r²SCAN+rVV10 predicts that the reaction RuCp2 → C10H9Ru* + H* (by C-H scission; RuCp2 = bis(cyclopentadienyl)ruthenium) at a full inhibitor layer of butanal (bound by butanal → C4H7O* + ½ H2; 3.8 per nm²) on clean Ru(0001) (1.57 nm² periodic slab model) (remark: the inhibitors move aside, over an unknown barrier) has a Bader atomic charge of the Ru atom taking part in the reaction, at the transition state of 0.15 e, a Bader atomic charge of the C atom taking part in the reaction, at the transition state of -0.26 e and a Bader atomic charge of the H atom taking part in the reaction, at the transition state of -0.05 e.